* As3Ba2La2 (R-3m): optB86b-vdW total magnetic moment per atom 0.0 Bohr magnetons per atom
* InMnO4P (Pna2_1): r²SCAN+U total magnetic moment per atom 0.0 Bohr magnetons per atom